Compound  Space group  Method  Calculated E_gap [eV]
Ag3Ga  Pm-3m, #221  HSE06 hybrid DFT  0.00
Pt2CuAl3  P4/mmm, #123  HSE06 hybrid DFT  0.00